DFT results

| Compound | Symmetry | Case | Functional | Computed band gap [eV] |
|---|---|---|---|---|
| BaPbZr2O6 | P4/mmm, No. 123 | -1% isotropic strain within the (001) plane | HSE06@PBE | 4.65 |
| HgBe3S2Se2 | Pmm2 | +2% biaxial strain in the (010) plane | PBEsol+D3(BJ) | 1.35 |